Computed values

According to LAK ΔSCF on r²SCAN geometries, an O atom (of a hydroxyl; neighbours Ga at 1.89 Å (which has 4 O), Zn at 2.02 Å (4 O); H at 0.966 Å; 0.97 Å from the defect) at an O vacancy holding two H (charge +2; as one H on metal and a hydroxyl; the missing O was bonded to 2 In and 1 Zn; nearest metals In at 2.0 Å, Zn at 2.5 Å, Zn at 2.8 Å, Zn at 3.7 Å and Ga at 4.0 Å) in amorphous InGaZnO4 of low density (4.75 g/cm³) (remark: a learned potential made the glass; includes a lasting rearrangement of the glass; without the cell's charged background, about 0.2 eV higher per unit of positive charge) has an O 1s binding energy relative to the average for oxygen in the defect-free film of 2.05 eV.

At the HSE06 ΔSCF on r²SCAN geometries level, an O atom (of a hydroxyl; neighbours Zn at 2.04 Å (which has 4 O), Zn at 2.06 Å (3 O), Zn at 2.10 Å (5 O); H at 0.970 Å; 0.97 Å from the defect) at interstitial H (charge -1; as a hydroxyl; nearest metals Zn at 2.5 Å, Zn at 2.5 Å, Zn at 2.6 Å, Zn at 2.6 Å and In at 2.7 Å) in amorphous In-Zn mixed oxide with a molar In-to-Zn ratio of 1:2 (remark: a learned potential made the glass; it may ionize in a larger cell; metals trap two of the electrons, and in HSE06 such forms are almost never as stable as charge +1; without the cell's charged background, about 0.2 eV higher per unit of positive charge) shows an O 1s binding energy relative to the average for oxygen in the defect-free film of 1.43 eV.

According to PBEsol ΔSCF on r²SCAN+rVV10 geometries, an O atom (in C2H3O2; bonded to C; accepting an H bond from O) of reacted acetic acid (split into C2H3O2 (on Al) and H (on O)) on bare alpha-Al2O3 (0001) (coverage = 0.73/nm2) (remark: not checked against measurements; other products may be lower) has a ΔBE(O 1s) vs. O bonded to C in AcOH(g) of -1.10 eV.

At the HSE06 ΔSCF on r²SCAN geometries level, an O atom (neighbours Zn at 1.87 Å (which has 4 O), In at 2.16 Å (6 O), In at 2.25 Å (5 O), In at 2.26 Å (5 O); 2.75 Å from the defect) at an O vacancy (charge +2; the missing O was bonded to 3 In and 1 Zn; nearest metals In at 2.2 Å, In at 2.2 Å, In at 2.4 Å, Zn at 2.9 Å and In at 3.6 Å) in a-In–Ga–Zn–O with cation ratio In:Ga:Zn = 2:1:1 (remark: not checked against measurements; a learned potential made the glass; includes a lasting rearrangement of the glass; without the cell's charged background, about 0.2 eV higher per unit of positive charge) shows an O 1s binding energy relative to the average for oxygen in the defect-free film of 0.63 eV.

At the HSE06 ΔSCF level, an O atom (bonded to 3 Al at 1.78 to 1.84 Å; 4.6 Å from the defect's centre; 3.6 Å into the amorphous Al2O3 from the interface) at an O vacancy (charge +2; 5.4 Å into the amorphous Al2O3 from the interface) in a stack of amorphous Al2O3 on (-201) β-Ga2O3 (remark: atoms' shifts narrowly missed their lab check; one small model of the interface; the glass has partly ordered; includes a wider rearrangement of the stack; atoms move off their sites; includes this model's interface dipole) shows a core-level O 1s binding-energy shift (relative to the mean line inside the β-Ga2O3 without the defect) of 1.28 eV.

According to PBEsol ΔSCF on r²SCAN geometries, an O atom (bonded to 1 Hf at 1.93 Å, 1 Ti at 2.00 Å and 1 La at 2.18 Å; bonded to the added La; 1.9 Å into the monoclinic HfO2(010) from the electrode's outer plane) at La on Hf's site (2.8 Å into the monoclinic HfO2(010) from the electrode's outer plane) in a stack of m-phase HfO2(010) film between TiN(001) contacts (remark: atoms' shifts narrowly missed their lab check; one small model of the interface; the stack has a lower, rebuilt form) has an O 1s binding energy shift with respect to the same atom without the defect of -0.65 eV, an initial-state term of ΔEB(O 1s) relative to the same atom in the defect-free model of -0.55 eV and a ΔEB^final(O 1s), screening term only, vs. the same atom without the defect of -0.10 eV.

According to RPBE ΔSCF on r²SCAN+rVV10 geometries, an O atom (bonded to C and Si, and to Mo of the surface) of intact adsorbed SiMe3(OMe) on uncovered (110) face of molybdenum (coverage = 0.89/nm2) (remark: not checked against measurements) has a core-level O 1s binding-energy shift (relative to O bonded to C and Si in gaseous SiMe3(OMe), after adding the adsorbate-free surface's work function) of -0.07 eV.

According to r²SCAN ΔSCF on HSE06 geometries, an O atom (bonded to 2 Si at 1.62 to 1.63 Å with an angle of 139°; 3.3 Å from the defect's centre; 1.6 Å into the amorphous SiO2 from the interface) at a Si dangling bond (backed by three Si, a centre of the Pb family) (charge 0; spin moment 1 μB; 1.3 Å into the Si from the interface) in a stack of (001)Si/SiO2 structure (model no. 2) (remark: atoms' shifts narrowly missed their lab check; one small model of the interface; the mean of any spin-split line) has an O 1s binding energy shift with respect to the same atom without the defect of -0.02 eV.

According to HSE06 ΔSCF on r²SCAN geometries, Sb on Ga's site in β-Ga2O3 (space group C2/m) (charge +2, on the Ga site with 6 O at 1.94 to 2.07 Å, atom: O with 2 Ga at 1.89 to 2.03 Å and 1 Sb at 1.97 Å, 2.0 Å from the defect) (remark: such values missed their lab check) has an O 1s core-level shift relative to the same site in the perfect crystal of 1.62 eV and an O 1s core-level shift with respect to the site-averaged pristine bulk value of 1.39 eV.

At the PBEsol ΔSCF on HSE06 geometries level, an O atom (bonded to 2 Si at 1.63 to 1.65 Å with an angle of 120°; 5.2 Å from the defect's centre; 1.9 Å into the Si from the interface) at interstitial H (charge 0; spin moment 1 μB; 0.4 Å into the Si from the interface) in a stack of Si4O5N2 on Si(001) (remark: atoms' shifts narrowly missed their lab check; one small model of the interface; the mean of any spin-split line) shows an O 1s binding energy shift with respect to the same atom without the defect of 0.01 eV.

According to r²SCAN ΔSCF on HSE06 geometries, an O atom (bonded to 3 Hf at 1.99 to 2.04 Å; 5.8 Å into the amorphous HfO2 from the interface) in a stack of amorphous InGaZnO4 capped with amorphous HfO2 (remark: atoms' shifts narrowly missed their lab check; one small model of the interface; the band offset between the layers probably has the wrong sign) has an EB − ⟨EB⟩ for O 1s (average taken inside the amorphous InGaZnO4) of -0.51 eV.

At the HSE06 ΔSCF level, an O atom (bonded to 1 H at 0.96 Å and 2 Hf at 2.09 to 2.11 Å; bonded to the added H; 0.3 Å into the monoclinic HfO2 from the interface) at interstitial H (charge +1; 0.4 Å into the amorphous SiO2 from the interface) in a stack of m-HfO2(001) on a-SiO2 (remark: atoms' shifts narrowly missed their lab check; one small model of the interface) shows an O 1s binding energy shift with respect to the same atom without the defect of 2.89 eV.

According to r²SCAN ΔSCF, an O atom (neighbours Ga at 1.91 Å (which has 4 O), Zn at 1.96 Å (3 O), Zn at 2.07 Å (4 O), Zn at 2.14 Å (4 O); 3.06 Å from the defect) at an O vacancy holding one H (charge -1; as H on metal; the missing O was bonded to 1 Ga and 3 Zn; nearest metals Ga at 1.5 Å, Zn at 1.7 Å, Zn at 1.8 Å, Zn at 2.0 Å and Ga at 3.3 Å) in amorphous Ga-Zn mixed oxide with a molar Ga-to-Zn ratio of 1:1 (remark: not checked against measurements; a learned potential made the glass; metals trap two of the electrons, and in HSE06 such forms are almost never as stable as charge +1; without the cell's charged background, about 0.2 eV higher per unit of positive charge) has an O 1s binding energy relative to the average for oxygen in the defect-free film of 0.35 eV.

According to r²SCAN ΔSCF on r²SCAN+rVV10 geometries, an O atom (in C6H18N3O3Sn; bonded to H and O; donating an H bond to O) of the adsorbed product of the step O-Sn(NMe2)3* + O3 → O-Sn(NMe2)2(NMeCH2-OOOH)* (earlier: Sn(NMe2)4 binds at O-H and loses NMe2 as HNMe2) on low-cristobalite SiO2 (101) facet terminated by single silanols at 4.9/nm² (coverage = 0.61/nm2) (remark: not checked against measurements; the product may have lower forms; less sure, as electrons probably drifted into a level that the hole pulls down) has an O 1s core-level shift with respect to O bound to another O in gaseous O3 of -2.38 eV and a final-state contribution to the O 1s core-level shift relative to O bonded to O in gas-phase O3 of -1.38 eV.

At the r²SCAN ΔSCF on HSE06 geometries level, an O atom (bonded to 2 Al at 1.71 to 1.72 Å with an angle of 137°; 5.1 Å from the defect's centre; 1.5 Å into the amorphous Al2O3 from the interface at the N face (000-1) of Al0.25Ga0.75N) at an O vacancy (charge 0; 1.1 Å into the amorphous Al2O3 from the interface at the N face (000-1) of Al0.25Ga0.75N) in a stack of Al2O3-covered Al0.25Ga0.75N(0001) (remark: atoms' shifts narrowly missed their lab check; one small model of the interface; the glass has partly ordered; atoms move off their sites) shows an O 1s binding energy shift with respect to the same atom without the defect of 0.04 eV.

At the r²SCAN ΔSCF level, an O atom (neighbours Zn at 1.90 Å (which has 3 O), Ga at 1.93 Å (5 O), In at 2.16 Å (4 O); 2.15 Å from the defect) at an O vacancy (charge +2; the missing O was bonded to 1 In and 3 Zn; nearest metals In at 1.6 Å, Zn at 2.5 Å, Zn at 2.5 Å, Zn at 2.7 Å and Ga at 3.0 Å) in a-In–Ga–Zn–O with cation ratio In:Ga:Zn = 1:1:4 (remark: not checked against measurements; a learned potential made the glass; without the cell's charged background, about 0.2 eV higher per unit of positive charge) shows an O 1s binding energy relative to the average for oxygen in the defect-free film of 0.33 eV.